Task: estimate the rev-vdW-DF2 with spin-orbit coupling result for a 4-layer stack of MoS2 in AbA CaC AcA CaC stacking (sites lettered from the bottom, anions in capitals) (remark: not checked against measurements).
Answer: atom-averaged electrostatic potential of layer 2 minus that of layer 1 (counting from the bottom) 69.8 mV, atom-averaged electrostatic potential of layer 3 minus that of layer 2 (counting from the bottom) -0.3 mV and atom-averaged electrostatic potential of layer 4 minus that of layer 3 (counting from the bottom) -8.7 mV

Task: estimate the rev-vdW-DF2 with spin-orbit coupling result for 6 ML WSe2 with layer sequence (AbA)(BcB)(CaC)(AbA)(BcB)(CaC) (anion positions in capital letters, lowest atomic plane first) (remark: not checked against measurements).
Answer: atom-averaged electrostatic potential of layer 2 minus that of layer 1 (counting from the bottom) -42.5 mV, atom-averaged electrostatic potential of layer 3 minus that of layer 2 (counting from the bottom) -53.0 mV, atom-averaged electrostatic potential of layer 4 minus that of layer 3 (counting from the bottom) -53.0 mV, atom-averaged electrostatic potential of layer 5 minus that of layer 4 (counting from the bottom) -53.1 mV and atom-averaged electrostatic potential of layer 6 minus that of layer 5 (counting from the bottom) -61.4 mV

Q: What does LDA give for a 3-layer stack of MoSe2 in AbA BcB AbA stacking (sites lettered from the bottom, anions in capitals) (remark: not checked against measurements)?
A: The atom-averaged electrostatic potential of layer 2 minus that of layer 1 (counting from the bottom) is -49.5 mV and the atom-averaged electrostatic potential of layer 3 minus that of layer 2 (counting from the bottom) is 49.5 mV.

Q: What does rev-vdW-DF2 with spin-orbit coupling give for a 3-layer stack of BN in Ab Ca Ac stacking (sites lettered from the bottom, anions in capitals) (remark: not checked against measurements)?
A: The atom-averaged electrostatic potential of layer 2 minus that of layer 1 (counting from the bottom) is -106.3 mV and the atom-averaged electrostatic potential of layer 3 minus that of layer 2 (counting from the bottom) is -29.1 mV.

Task: estimate the HSE06 on r2SCAN+rVV10 geometries result for 4L WS2 (AbA/BcB/CbC/AcA) (anion positions in capital letters, lowest atomic plane first) (remark: not checked against measurements).
Answer: atom-averaged electrostatic potential of layer 2 minus that of layer 1 (counting from the bottom) -42.2 mV, atom-averaged electrostatic potential of layer 3 minus that of layer 2 (counting from the bottom) 0.0 mV and atom-averaged electrostatic potential of layer 4 minus that of layer 3 (counting from the bottom) 42.2 mV

Q: What does rev-vdW-DF2 with spin-orbit coupling give for a 5-layer stack of InSe in AbbA BccB CaaC AbbA BccB stacking (sites lettered from the bottom, anions in capitals) (remark: not checked against measurements)?
A: The atom-averaged electrostatic potential of layer 2 minus that of layer 1 (counting from the bottom) is 14.7 mV, the atom-averaged electrostatic potential of layer 3 minus that of layer 2 (counting from the bottom) is -2.0 mV, the atom-averaged electrostatic potential of layer 4 minus that of layer 3 (counting from the bottom) is -7.3 mV and the atom-averaged electrostatic potential of layer 5 minus that of layer 4 (counting from the bottom) is -28.3 mV.